bixbyite In2O3 (space group Ia-3), La on In's site, C2-symmetric In site, charge +2 / r²SCAN (remark: rough, as an atom is too loosely held to be harmonic) / force constant k of the La–O stretch (2 nearest O atoms) 6.7 eV/Å² / spring constant for stretching between lanthanum and the 3rd to 4th closest oxygen atoms 5.6 eV/Å² / k$_{stretch}$(La–O) for the 5th–6th nearest O 6.6 eV/Å²